Calculations on Ru on W's site in W (Im-3m) with r2SCAN (remark: the same calculation in PBEsol missed its lab check) yield a relaxation volume ΔV_rel of -1.9 Å³, a slope of the defect formation energy versus biaxial strain in the (110) plane (tensile positive) of 46 meV/% and a dE_f/dε (uniaxial stress ∥ [100], tensile ε > 0) of 18 meV/%. With one-shot HSE06 on r²SCAN+rVV10 orbitals and geometries, we obtain for a free-standing (-101) film of 8 cation layers cut from monoclinic (P21/c) ZrO2 (with 4 H2O taken up on each face per 35 Å² cell) (remark: not checked against measurements) an energy measured from the monoclinic (P21/c) bulk and a reservoir of free H2O at 0 K of -105.1 meV per cation. Calculations on a pair of neutral F and Ni atoms in vacuum (lowest electronic state identified) with scalar-relativistic r²SCAN yield an E(HOMO) at a distance of 1.5 Å of -5.17 eV. Calculations on the reaction Al(acac)(CH3)2* → Al(CH3)2* + acac* on Rh(111) (acac: acetylacetonate) with harmonic transition-state theory on rev-vdW-DF2 (remark: this method missed its lab check on barriers; a bond is so stretched that an adsorbate may be little more than its pieces) yield a base-10 logarithm of the forward reaction rate constant in s⁻¹ at 200 °C of 2.9, a base-10 logarithm of the forward reaction rate constant in s⁻¹ at 300 °C of 4.9 and a base-10 logarithm of the forward reaction rate constant in s⁻¹ at 400 °C of 6.4. Calculations on the decomposition of surface-bound MoOCl to surface-bound MoO and chlorine adatom on Mo(110) with RPBE//rev-vdW-DF2 (remark: this method puts whole depositions too far uphill) yield an energy of reaction with all species adsorbed separately of 0.25 eV. Calculations on the gas-phase reaction Si(CH3)2(N(CH3)2)2 + SiH3NHSiH3 → Si(CH3)2(N(CH3)2)(N(SiH3)2) + HN(CH3)2 (second reactant: a molecular model of an imide bridge; surface modeled: silicon nitride) with transition-state theory with Eckart tunneling on PW6B95-D3(BJ)//ωB97X-D3(BJ) (remark: not checked against measurements) yield a log10 of the high-pressure-limit rate constant (cm³ molecule⁻¹ s⁻¹) at 100 °C of -31.5, a log10 of the high-pressure-limit rate constant (cm³ molecule⁻¹ s⁻¹) at 200 °C of -28.4, a log10 of the high-pressure-limit rate constant (cm³ molecule⁻¹ s⁻¹) at 300 °C of -26.4 and a log10 of the high-pressure-limit rate constant (cm³ molecule⁻¹ s⁻¹) at 400 °C of -24.9. With PBEsol, we obtain for an uncharged 180° domain wall in a CuInP2S6-type monolayer of CuInP2S6 (started between two rows of mobile ions, two walls per 2 cells) (remark: not checked against measurements; the wall may be at a saddle, and functionals differ widely) a domain wall formation energy (< 0 when stripe domains are lower in energy) of -3.67 meV/Å and a polar displacement ratio u_max/u0 (peak between walls over uniform layer) of 1.01. With transition-state theory on optB88-vdW//r²SCAN+rVV10, we obtain for the reaction Ru(C6H6)(chd) → Ru(chd)* + C6H6* (Ru(C6H6)(chd) = (benzene)(1,3-cyclohexadiene)ruthenium) at a full inhibitor layer of acetylacetone (enol) (bound by Hacac → C5H7O2* + ½ H2; 3.4 per nm²) on bare TiN(100) (1.78 nm² cell, gas at 10 Pa) (remark: not checked against measurements; a structure isn't fully relaxed; a surface atom is drawn up, over an unknown barrier; from a constrained structure, not a true saddle; its electronic state is in doubt; with estimated vibrations) a log10 of the surface reaction rate constant relative to the adsorbed state, k in s⁻¹, T = 250 °C of -44.8. With r²SCAN on r²SCAN+rVV10 geometries, we obtain for the reaction Si-O + NH3 → Si-NH2 + H-O of one molecule with one Si-O bond in regular-density glassy SiO2 (structure created by bond switching) (one representative site, d(Si–O) = 1.61 Å, ∠Si–O–Si = 132°, attacked Si bound to 4 O, leaving O to 2 Si) (remark: the same calculation in r2SCAN+rVV10 missed its lab check on reaction energies; the glass is a bond-switching model; the attacked bond doesn't fully break) a net reaction energy E_rxn (reference: molecule in vacuum and empty glass matrix, negative values favorable) of 1.59 eV. Calculations on the reaction N-H* + Hf(NEtMe)4 → N-Hf(NEtMe)3* + HNEtMe (first ligand exchange) on β-Si3N4(0001) terminated with 6.0 NH2 and 6.0 NH groups per nm² (lateral cell area of 1.50 nm²) with r²SCAN+rVV10 (remark: this method missed its lab check on barriers; includes a rearrangement after desorption) yield an overall activation energy, largest rise from any state to a later one, with desorption included of 0.87 eV. Calculations on the gas-phase dissociation AlH(vinyl) → AlH + C2H3 with PBE0-D3(BJ)//ωB97X-D3(BJ) (remark: not checked against measurements) yield a dissociation energy at 0 K of 2.41 eV. With LAK on r²SCAN geometries, we obtain for an O atom (bonded to 3 In and 1 Ga; 2.65 Å from the defect) at an O vacancy holding one H (charge -1; as H on metal; the missing O was bonded to 1 In, 1 Ga and 1 Zn; nearest metals Zn at 1.6 Å, In at 2.0 Å, Ga at 2.5 Å, Zn at 3.1 Å and Zn at 3.5 Å) in InGaZnO4 quenched into the amorphous state at 270 K ps⁻¹ (remark: such values missed their lab check; a learned potential made the glass; it may ionize in a larger cell; metals trap two of the electrons, and in HSE06 such forms are almost never as stable as charge +1; includes a lasting rearrangement of the glass) a ¹⁷O quadrupolar coupling constant C_Q of -2.83 MHz. With HSE06, we obtain for the Te_Si-V_Si complex in diamond cubic Si (charge +1, spin 1/2, about Cs symmetry, nucleus: Te with 3 Si at 2.59 to 2.60 Å, part of the defect, 3.74 Å from the atom with the most spin) (remark: the isotropic part lacks core polarization; in a test radical the isotropic part was over 25% off the all-electron value) a principal ¹²⁵Te hyperfine value (smallest in size) of -114 MHz, a principal ¹²⁵Te hyperfine value (middle in size) of -131 MHz and a principal ¹²⁵Te hyperfine value (largest in size) of -139 MHz. With PBEsol on r²SCAN+rVV10 geometries, we obtain for an isolated slab with 12 metal-atom layers built from bulk non-polar Pbcn HfO2 in the (011) orientation (indexing cell: 4.9 × 5.7 × 5.2 Å, adsorbates: none) (remark: not checked against measurements) a surface energy (mean of both faces) of 1.69 J/m^2, a ΔE vs. bulk monoclinic (P21/c) of 466.0 meV per cation, an E_rel of the parent crystal (reference: bulk monoclinic P21/c) of 133.1 meV per cation and a vacuum-level difference ΔE_vac between the two sides (absolute value) of 0.00 eV. Calculations on gaseous ReOF (name: fluorooxorhenium) with binary-encounter-Bethe (BEB) theory on Hartree-Fock orbitals with an ωB97M-V threshold (remark: not checked against measurements; Hartree-Fock's electronic state may differ from DFT's) yield an electron-impact TICS at 70 eV of 6.69 Å², an electron-impact TICS at 100 eV of 6.82 Å², an electron-impact TICS at 200 eV of 5.87 Å², an electron-impact TICS at 500 eV of 3.70 Å² and an electron-impact TICS at 1000 eV of 2.31 Å². With B2GP-PLYP-D3(BJ)//ωB97X-D3(BJ), we obtain for the gas-phase dissociative ionization e⁻ + SiEtCl3 → SiCl3⁺ + C2H5 + 2 e⁻ (remark: not checked against measurements) a 0 K thermochemical limit for the reaction of 11.64 eV. Calculations on H at the Mo(110)/bcc Ta(110) coincidence interface (interfacial solute density of one atom per 0.63 nm², 9:8 surface cells in coincidence at 19.5°, tantalum layer strained by 1.1% and 1.1%) with r2SCAN (remark: this method missed its lab check; an idealized interface, with no sites tried inside the Ta; an atom of the conductor has entered the other material) yield a Rice-Wang ΔW_sep per solute, solute retained on the cleaved Mo surface (< 0 embrittling) of -0.64 eV and a work of separation with solute minus that without, per area (solute on the Mo side of the fracture) of -0.16 J/m^2. Calculations on a Cl atom (in Cl2MoO; bonded to Mo) of the adsorbed product of the step MoO2Cl2 → MoOCl2* + O* on clean Al(111) (adsorbate coverage of 0.91 per nm²) with r²SCAN on r²SCAN+rVV10 geometries (remark: the product may have lower forms) yield a ground-state q_Bader(Cl) of -0.61 e, a Bader charge of Cl with the core hole (hole charge included) of -0.04 e and a number of electrons gained by the adsorbate on core-hole formation from Bader analysis, which overestimates the charge transfer of 0.70. Calculations on the aqueous cleavage of the Si-O bond of SiF3-OSO2OH (a cluster model of SiO2 in sulfuric acid) by F⁻ (3 additional explicit H₂O, etchant at 1 mol L⁻¹, associative reaction path) with r²SCAN-D4/SMD//B3LYP-D4 (remark: this method missed its lab check) yield a Gibbs energy of activation at 25 °C taken as the largest increase from the reactants or any preceding minimum of 20.2 kJ mol⁻¹ and a per-bond log10 TST rate (rate in s⁻¹) for 1 M etchant at T = 25 °C of 9.2. Calculations on WCl5 adsorbed on a-Al2O3 (7.2 OH/nm²) (slab cell with a surface area of 1.11 nm²) with HSE06-D3(BJ)//r²SCAN+rVV10 (remark: not checked against measurements; includes a surface proton's move; one patch of a glass that a learned potential made; the adsorbed molecule has a nearly broken bond; the slab has a lower form) yield an energy change on adsorption of the intact molecule (negative if bound) of -2.41 eV. With r²SCAN on r²SCAN+rVV10 geometries, we obtain for a C atom (bonded to 3 H and C; one of 2 alike) of intact adsorbed tricarbonyl(2,3-dimethylbutadiene)ruthenium on bare Ru(0001) (coverage 0.99 per nm²) (remark: at best metastable, as a reacted form is lower; the hole is probably overscreened in this small cell; a charge-transfer final state, so the main line may lie higher) a Bader charge of C with the core hole (hole charge included) of -1.12 e and a number of electrons gained by the adsorbate on core-hole formation from Bader analysis, which overestimates the charge transfer of 0.72. Calculations on the Pt_Ge defect in diamond-cubic Ge (at the measured lattice, charge -2, atom: Ge with 1 Pt at 2.37 Å and 3 Ge at 2.42 to 2.46 Å, 2.4 Å from the defect) with r²SCAN ΔSCF (remark: such values missed their lab check; one k-point can split like atoms by about 0.3 eV) yield a ΔBE(Ge 2p) vs. defect-free bulk of -0.96 eV, a Ge 2p BE shift due to initial-state effects, relative to the perfect lattice of -0.94 eV and a screening contribution to the Ge 2p binding-energy shift with respect to the pristine crystal of -0.02 eV. With r²SCAN+rVV10, we obtain for polar orthorhombic (Pca21) HfO2 with Lu on 12.5% of the cation sites and compensating vacancies on 3.12% of the O sites (stress-free, one quasi-random Hf28Lu4O62 cell, uniform polarization reversal with the polar and spacer layers swapping roles) an average relative displacement of anions and cations on polarization reversal of 0.499 Å and an average effective charge carried by an anion during switching of -1.95 e. With HSE06, we obtain for wurtzite Al0.75Sc0.25N alloyed with Mg and Hf at 8.33% and 8.33% of the cation sites, respectively (fully relaxed, single Al28Sc12Hf4Mg4N48 SQS) a longitudinal acoustic velocity along c (open circuit) of 7.83 km s⁻¹.